r2SCAN+rVV10 shifted to the HSE06 gap gives Cs4La3PuS8 [R-3m] a n⊥c (λ = 589 nm) of 2.19 and a c-axis refractive index at 589 nm of 2.08.